Calculated properties

LDA run on orthorhombic Sr3Zn6Ga3PbGe2 (Fmm2, orthorhombic) (remark: doubtful: it includes the strain energy of another functional's geometry) finished: mixing energy relative to SrZn2GaGe and SrZn2GaPb in the I4mm structure = -0.871 meV per atom